## In2 N3 Sc1 (space group P3m1), V_In (q = 0) center (site 2 of 2), supercell of 24 atoms
HSE06 results
calculated maximum bandgap in the neighbourhood of the Fermi energy: 0.988 eV
calculated HOMO-LUMO gap: 0.988 eV
net magnetic moment of the simulation cell (spin only): 3 μ_B
maximum site-projected spin moment: 0.551 μ_B

## Mo3 Se6 Te2 W1 (space group Pmm2), Sb_Te center, 1 of 4 replaced
optB88-vdW results
remark: doubtful: it includes the strain energy of another functional's geometry
energy of substitution: 1.22 eV

## Pb5 S7 Sn2 (space group P-1)
PET-OMat-S (machine-learned potential) results
mean atomic volume: 26.5 Å3/atom

## Mg4 Pd3 (space group R-3), H_i (q = 0) center, palladium-rich, 28 atoms/cell
r2SCAN results
E_f: 0.04 eV